Cs2CdZrS4 (Fddd) by r2SCAN+rVV10 shifted to the HSE06 gap => refractive index in the long-wavelength limit 2.02, high-frequency relative permittivity 4.10, n(589 nm) 2.11, double refraction at long wavelengths 0.096, birefringence at 589 nm 0.110, Abbe coefficient 17
hexagonal Zr10Sn3Bi3 (No. 189) by DFT (r2SCAN) => DOS(E_F) 0.60 per eV per atom
triclinic C6H12K2MnN8O16 (No. 2) by hybrid DFT (HSE06) => computed band-gap energy 2.38 eV
RbCu2HfCl8 (P-1) by r2SCAN+U+rVV10 => net magnetization 0.00 μ_B/atom
orthorhombic Li2CuIBr2 (No. 36) by r2SCAN+rVV10 => Cu–Br nearest-neighbor distance 2.48 angstrom, Li–Br nearest-neighbor distance 2.51 angstrom, Cu–I nearest-neighbor distance 2.57 angstrom
Rb2BaZn2Se4 (C2/m) by r2SCAN+rVV10 => average electron effective mass 0.26 m₀
triclinic C15H14BrCuN3O2 (No. 2) by r2SCAN+rVV10 => N–H nearest-neighbor distance 1.03 angstrom, H–C nearest-neighbor distance 1.08 angstrom, C–O nearest-neighbor distance 1.25 angstrom, N–C nearest-neighbor distance 1.31 angstrom, minimum C–C interatomic distance 1.38 angstrom, N–Cu nearest-neighbor distance 1.91 angstrom
monoclinic Ca3Pd4Sn7 (No. 12) by DFT (r2SCAN) => per-atom electron population of the occupied Pd(4d) states 9.4, mean energy of the filled palladium 4d states measured from the Fermi level -3.42 eV, per-atom electron population of the occupied Sn(5s) states 1.5, mean energy of the filled tin 5s states measured from the Fermi level -7.35 eV, per-atom electron population of the occupied Sn(5p) states 2.9, mean energy of the filled tin 5p states measured from the Fermi level -3.03 eV
trigonal Y2RhPt3In2 (No. 156) by DFT (r2SCAN) => ε_1 at 633 nm -3.9, absorptive part ε_2 of the complex permittivity for 633 nm light 16
PtCu2Au2 (Cmmm) by DFT (r2SCAN) => L* value 82, CIELAB red-green coordinate a* 1, CIELAB b* 5, chroma in the CIE L*a*b* colour space 5
rhombohedral LaCu3 (No. 166) by DFT (r2SCAN) => average volume per atom 18.6 Å^3/atom
tetragonal Sc2WMn5B2 (No. 127) by DFT (r2SCAN) => heat of formation -0.21 eV/atom